Computed values

Task: estimate the r2SCAN+rVV10 result for BaMgSrTe3 (Pnma).
Answer: elastic tensor component C$_{44}$ 20.6 GPa, elastic tensor component C$_{55}$ 20.0 GPa and elastic tensor component C$_{66}$ 27.5 GPa

Task: estimate the DFT-r2SCAN result for LaCrOS$_2$ (Pnma).
Answer: elastic tensor component C$_{44}$ 44.6 GPa, elastic tensor component C$_{55}$ 41.4 GPa and elastic tensor component C$_{66}$ 57.3 GPa

Q: What does r2SCAN+rVV10 give for La$_4$SiPSe$_2$ (P2/m)?
A: The elastic tensor component C$_{44}$ is 57.1 GPa, the elastic tensor component C$_{55}$ is 56.6 GPa, the elastic tensor component C$_{66}$ is 43.2 GPa, the elastic tensor component C$_{15}$ is -20.7 GPa, the elastic tensor component C$_{25}$ is 20.8 GPa and the elastic tensor component C$_{35}$ is 0.3 GPa.

Task: estimate the r2SCAN+rVV10 result for La$_6$SnP$_2$Te$_3$ (C2/m).
Answer: elastic tensor component C$_{46}$ -9.9 GPa

Q: What does DFT-r2SCAN give for V$_5$NiPd$_4$ (P4/mmm)?
A: The elastic tensor component C$_{11}$ is 310 GPa, the elastic tensor component C$_{12}$ is 40.0 GPa, the elastic tensor component C$_{13}$ is 129 GPa, the elastic tensor component C$_{33}$ is 305 GPa, the elastic tensor component C$_{44}$ is 115 GPa and the elastic tensor component C$_{66}$ is 24.8 GPa.

Task: estimate the DFT-r2SCAN result for Sc8MgC5 (C2/m).
Answer: elastic tensor component C$_{46}$ 8.1 GPa

Task: estimate the r2SCAN+rVV10 result for BiCrTe2 (R-3m).
Answer: elastic tensor component C$_{11}$ 64.2 GPa, elastic tensor component C$_{12}$ 36.2 GPa, elastic tensor component C$_{13}$ 29.8 GPa, elastic tensor component C$_{33}$ 162 GPa, elastic tensor component C$_{44}$ 4.0 GPa and elastic tensor component C$_{14}$ 1.3 GPa

Q: What does r2SCAN+U give for magnesium ferrite (MgFe$_2$O$_4$) (Cmcm)?
A: The elastic tensor component C$_{44}$ is 113 GPa, the elastic tensor component C$_{55}$ is 32.6 GPa and the elastic tensor component C$_{66}$ is 69.9 GPa.

Q: What does DFT-r2SCAN give for Zr$_6$C$_5$O (C2/m)?
A: The elastic tensor component C$_{44}$ is 177 GPa, the elastic tensor component C$_{55}$ is 178 GPa, the elastic tensor component C$_{66}$ is 171 GPa, the elastic tensor component C$_{15}$ is -7.0 GPa, the elastic tensor component C$_{25}$ is 11.0 GPa and the elastic tensor component C$_{35}$ is 2.3 GPa.

Task: estimate the r2SCAN+rVV10 result for KBaPSe4 (Pnma).
Answer: elastic tensor component C$_{11}$ 23.4 GPa, elastic tensor component C$_{12}$ 5.7 GPa, elastic tensor component C$_{13}$ 20.6 GPa, elastic tensor component C$_{22}$ 52.9 GPa, elastic tensor component C$_{23}$ 12.0 GPa and elastic tensor component C$_{33}$ 33.0 GPa

Task: estimate the DFT-r2SCAN result for Nb$_6$RuAl (Pm-3).
Answer: elastic tensor component C$_{11}$ 359 GPa, elastic tensor component C$_{12}$ 111 GPa and elastic tensor component C$_{44}$ 65.8 GPa

Task: estimate the r2SCAN+rVV10 result for Tl4S3 (P21/c).
Answer: elastic tensor component C$_{46}$ -0.6 GPa

Task: estimate the DFT-r2SCAN result for Sr$_2$Cu$_5$Zn$_4$ (Fmmm).
Answer: elastic tensor component C$_{44}$ 30.4 GPa, elastic tensor component C$_{55}$ 49.5 GPa and elastic tensor component C$_{66}$ 27.8 GPa

Task: estimate the r2SCAN+U result for double perovskite Ca$_2$CoTeO$_6$.
Answer: elastic tensor component C$_{11}$ 231 GPa, elastic tensor component C$_{12}$ 100 GPa, elastic tensor component C$_{13}$ 106 GPa, elastic tensor component C$_{22}$ 238 GPa, elastic tensor component C$_{23}$ 110 GPa and elastic tensor component C$_{33}$ 224 GPa

Task: estimate the r2SCAN+rVV10 result for BiN$_3$S$_4$Cl$_4$ (P-1).
Answer: elastic tensor component C$_{45}$ 0.0 GPa, elastic tensor component C$_{46}$ -0.6 GPa and elastic tensor component C$_{56}$ -1.3 GPa

Task: estimate the DFT-r2SCAN result for TiPdZn$_6$ (Amm2).
Answer: elastic tensor component C$_{11}$ 208 GPa, elastic tensor component C$_{12}$ 97.9 GPa, elastic tensor component C$_{13}$ 60.4 GPa, elastic tensor component C$_{22}$ 123 GPa, elastic tensor component C$_{23}$ 105 GPa and elastic tensor component C$_{33}$ 174 GPa

Q: What does r2SCAN+U give for ZnMnF4 (C2/c)?
A: The elastic tensor component C$_{46}$ is 3.0 GPa.

Q: What does r2SCAN+rVV10 give for CuInHfTe$_2$Se (Cmcm)?
A: The elastic tensor component C$_{11}$ is 88.8 GPa, the elastic tensor component C$_{12}$ is 26.0 GPa, the elastic tensor component C$_{13}$ is 13.9 GPa, the elastic tensor component C$_{22}$ is 59.6 GPa, the elastic tensor component C$_{23}$ is 16.9 GPa and the elastic tensor component C$_{33}$ is 115 GPa.

Task: estimate the DFT-r2SCAN result for LaZr$_9$O$_{20}$ (P1).
Answer: elastic tensor component C$_{45}$ -5.1 GPa, elastic tensor component C$_{46}$ -17.3 GPa and elastic tensor component C$_{56}$ -8.4 GPa

Task: estimate the DFT-r2SCAN result for AgPdGaO$_4$ (Imma).
Answer: elastic tensor component C$_{11}$ 215 GPa, elastic tensor component C$_{12}$ 118 GPa, elastic tensor component C$_{13}$ 129 GPa, elastic tensor component C$_{22}$ 261 GPa, elastic tensor component C$_{23}$ 154 GPa and elastic tensor component C$_{33}$ 201 GPa

Q: What does r2SCAN+U give for Ba$_2$CuMgMn$_2$F$_{14}$ (P-1)?
A: The elastic tensor component C$_{45}$ is -0.3 GPa, the elastic tensor component C$_{46}$ is -2.2 GPa and the elastic tensor component C$_{56}$ is -2.2 GPa.

Task: estimate the r2SCAN+U result for Sr$_2$La$_6$Cu$_7$FeO$_{20}$ (Pm).
Answer: elastic tensor component C$_{44}$ 73.4 GPa, elastic tensor component C$_{55}$ 81.8 GPa, elastic tensor component C$_{66}$ 74.2 GPa, elastic tensor component C$_{15}$ -1.9 GPa, elastic tensor component C$_{25}$ -0.7 GPa and elastic tensor component C$_{35}$ -1.6 GPa

Q: What does DFT-r2SCAN give for ZrPd$_5$Sb (P4/mmm)?
A: The elastic tensor component C$_{11}$ is 196 GPa, the elastic tensor component C$_{12}$ is 130 GPa, the elastic tensor component C$_{13}$ is 129 GPa, the elastic tensor component C$_{33}$ is 196 GPa, the elastic tensor component C$_{44}$ is 57.5 GPa and the elastic tensor component C$_{66}$ is 74.8 GPa.

Q: What does DFT-r2SCAN give for Sc2RhGa2 (C2/m)?
A: The elastic tensor component C$_{46}$ is 9.5 GPa.